{"formula": "lone Zn ad-atom on Ir(100)", "xc": "transition-state theory on RPBE with r2SCAN+rVV10's prefactor", "remark": "the same calculation in r2SCAN+rVV10 missed its lab check on barriers", "adatom hop rate per path along the easy diffusion direction at 25 °C [s⁻¹]": 570, "adatom hop rate per path along the easy diffusion direction at 100 °C [s⁻¹]": 55000, "adatom hop rate per path along the easy diffusion direction at 250 °C [s⁻¹]": 1e+07, "adatom hop rate per path along the easy diffusion direction at 400 °C [s⁻¹]": 1.8e+08}